{"compound": "tantalum ruthenium germanide TaRu2Ge", "space_group": "I4/mmm, #139", "system": "(100)-oriented surface, slab thickness = 8.3 Å", "method": "PBEsol", "surface energy σ [J/m2]": 2.52}
{"compound": "WRh3 intermetallic", "space_group": "Pmmn, #59", "system": "(100)-oriented surface, slab thickness = 8.6 Å", "method": "r2SCAN+SOC", "remark": "doubtful: it includes the strain energy of another functional's geometry", "surface energy σ [J/m2]": 2.63}
{"compound": "magnesium gallium nitride Mg6Ga2N", "space_group": "Fm-3m, #225", "system": "(111)-oriented surface, slab thickness = 19.8 Å", "method": "MS-PBEl", "remark": "doubtful: it includes the strain energy of another functional's geometry", "surface energy σ [J/m2]": 0.73}
{"compound": "scandium cobalt aluminum germanide Sc2CoAl4Ge2", "space_group": "I4/mmm, #139", "system": "(100)-oriented surface, slab thickness = 8.0 Å", "method": "HISS", "remark": "doubtful: it includes the strain energy of another functional's geometry", "surface energy σ [J/m2]": 1.62}
{"compound": "Ru2Co3 intermetallic", "space_group": "C2/m, #12", "system": "(100)-oriented surface, slab thickness = 10.9 Å", "method": "mBEEF", "remark": "doubtful: it includes the strain energy of another functional's geometry", "surface energy σ [J/m2]": 2.69}
{"compound": "LiNbIrAl intermetallic", "space_group": "F-43m, #216", "system": "(110)-oriented surface, slab thickness = 6.5 Å", "method": "PBEsol", "surface energy σ [J/m2]": 2.38}
{"compound": "copper gallium germanide CuGaGe", "space_group": "F-43m, #216", "system": "(110)-oriented surface, slab thickness = 4.1 Å", "method": "r²SCAN", "surface energy σ [J/m2]": 0.86}
{"compound": "TiRu6Al5 intermetallic", "space_group": "Cmmm, #65", "system": "(010)-oriented surface, slab thickness = 12.7 Å", "method": "HSE06", "remark": "doubtful: it includes the strain energy of another functional's geometry", "surface energy σ [J/m2]": 2.44}
{"compound": "indium gallium aluminum sulfide In2GaAlS6", "space_group": "C2/c, #15", "system": "(010)-oriented surface, slab thickness = 7.8 Å", "method": "r²SCAN", "surface energy σ [J/m2]": 0.31}
{"compound": "Hf2PdGe2", "space_group": "P4/mbm", "system": "(100) surface, 13.1 Å film", "method": "LDA", "remark": "doubtful: it includes the strain energy of another functional's geometry", "surface energy σ [J/m2]": 2.14}
{"compound": "magnesium cadmium zinc selenide Mg2CdZnSe4", "space_group": "Cm, #8", "system": "(010)-oriented surface, slab thickness = 8.3 Å", "method": "LDA", "remark": "doubtful: it includes the strain energy of another functional's geometry", "surface energy σ [J/m2]": 0.50}
{"compound": "tantalum iron germanide TaFeGe", "space_group": "P63mc, #186", "system": "(11-20)-oriented surface, slab thickness = 4.1 Å", "method": "HSE06", "remark": "doubtful: it includes the strain energy of another functional's geometry", "surface energy σ [J/m2]": 1.34}
{"compound": "MgSe4TeZn4", "space_group": "Imm2, #44", "system": "(010)-oriented surface, slab thickness = 4.1 Å", "method": "r2SCAN+D3(BJ)-ATM", "remark": "doubtful: it includes the strain energy of another functional's geometry", "surface energy σ [J/m2]": 0.43}
{"compound": "Ti3FeIr2 intermetallic", "space_group": "P4/mmm, #123", "system": "(110)-oriented surface, slab thickness = 10.3 Å", "method": "PBEsol", "surface energy σ [J/m2]": 2.54}
{"compound": "Y2LuScO6", "space_group": "P-6m2", "system": "(11-20) surface, 5.4 Å film", "method": "r²SCAN", "surface energy σ [J/m2]": 1.48}
{"compound": "AgBi2FO3", "space_group": "P21/m, #11", "system": "(010)-oriented surface, slab thickness = 7.1 Å", "method": "PBEsol", "surface energy σ [J/m2]": 0.37}
{"compound": "BaNi3Ga2 intermetallic", "space_group": "P-1, #2", "system": "(100)-oriented surface, slab thickness = 8.2 Å", "method": "HSE06", "remark": "doubtful: it includes the strain energy of another functional's geometry", "surface energy σ [J/m2]": 1.07}
{"compound": "strontium iridium silicide SrIrSi", "space_group": "P4/nmm, #129", "system": "(100)-oriented surface, slab thickness = 10.2 Å", "method": "MACE-MPA-0 (machine-learned potential)", "surface energy σ [J/m2]": 0.95}
{"compound": "V3Co7 intermetallic", "space_group": "C2/m, #12", "system": "(100)-oriented surface, slab thickness = 18.6 Å", "method": "PBEsol", "remark": "doubtful: the cells may be in different spin or electronic states, so their differences needn't come from the stated change", "surface energy σ [J/m2]": 3.06}
{"compound": "AsLa2Pd2Si", "space_group": "P-6m2, #187", "system": "(11-20)-oriented surface, slab thickness = 8.6 Å", "method": "HSE06", "remark": "doubtful: it includes the strain energy of another functional's geometry", "surface energy σ [J/m2]": 1.28}
{"compound": "Rb4SSe", "space_group": "P4/mmm, #123", "system": "(101)-oriented surface, slab thickness = 18.0 Å", "method": "LDA", "remark": "doubtful: it includes the strain energy of another functional's geometry", "surface energy σ [J/m2]": 0.21}
{"compound": "strontium gallium aluminum selenide SrGaAlSe4", "space_group": "P4/nbm, #125", "system": "(100)-oriented surface, slab thickness = 11.5 Å", "method": "r²SCAN", "surface energy σ [J/m2]": 0.26}
{"compound": "Pd2AuZn intermetallic", "space_group": "Fm-3m, #225", "system": "(110)-oriented surface, slab thickness = 11.0 Å", "method": "r2SCAN+SOC", "surface energy σ [J/m2]": 1.28}
{"compound": "VSn intermetallic", "space_group": "I4/mmm, #139", "system": "(001)-oriented surface, slab thickness = 22.3 Å", "method": "LDA", "remark": "doubtful: it includes the strain energy of another functional's geometry", "surface energy σ [J/m2]": 0.75}
{"compound": "zirconium tungsten molybdenum nitride ZrW2MoN2", "space_group": "P4mm, #99", "system": "(110)-oriented surface, slab thickness = 8.5 Å", "method": "HSE06", "remark": "doubtful: it includes the strain energy of another functional's geometry", "surface energy σ [J/m2]": 2.01}
{"compound": "hafnium antimonide Hf2Sb", "space_group": "I4/mmm, #139", "system": "(001)-oriented surface, slab thickness = 14.2 Å", "method": "HSE06", "remark": "doubtful: it includes the strain energy of another functional's geometry", "surface energy σ [J/m2]": 2.53}
{"compound": "Ir8Ni intermetallic", "space_group": "I4/mmm, #139", "system": "(100)-oriented surface, slab thickness = 8.1 Å", "method": "LDA (VWN)", "remark": "doubtful: it includes the strain energy of another functional's geometry", "surface energy σ [J/m2]": 3.50}
{"compound": "cerium bromide Ce2Br5", "space_group": "P21/m, #11", "system": "(001)-oriented surface, slab thickness = 13.4 Å", "method": "PBEsol+SOC", "surface energy σ [J/m2]": 0.13}
{"compound": "ZrAg2 intermetallic", "space_group": "I4/mmm, #139", "system": "(100)-oriented surface, slab thickness = 7.0 Å", "method": "r²SCAN", "surface energy σ [J/m2]": 1.71}
{"compound": "Cu2SSe3SiZn", "space_group": "Cm, #8", "system": "(010)-oriented surface, slab thickness = 3.8 Å", "method": "r2SCAN+rVV10", "surface energy σ [J/m2]": 0.61}
{"compound": "cobalt nickel silicide Co3Ni2Si5", "space_group": "P4/mmm, #123", "system": "(110)-oriented surface, slab thickness = 3.9 Å", "method": "PET-OMat-S (machine-learned potential)", "surface energy σ [J/m2]": 0.90}
{"compound": "MgHfO3", "space_group": "R-3", "system": "(10-11) surface, 8.7 Å film", "method": "HSEsol", "remark": "doubtful: it includes the strain energy of another functional's geometry", "surface energy σ [J/m2]": 1.68}